crystal, system, method, net Bader charge of the reacting Ga atom at the saddle point [e], net Bader charge of the reacting N atom at the saddle point [e], net Bader charge of the reacting H atom at the saddle point [e], net Bader charge of the reacting C atom at the saddle point [e]
"GaN (10-10) surface, otherwise clean", "reaction CH3* + H* → CH4(g) (recombinative desorption) at two top atoms that face each other across a trough (Ga-CH3 and N-H), 1.32 nm² simulation cell", r²SCAN+rVV10, 1.63, -1.57, 0.38, -0.48